PrBe13 (Fm-3c): theory against experiment

Density: experiment: 3.076 g/cm³ (X-ray density) | calculated: r²SCAN 3.1 g/cm³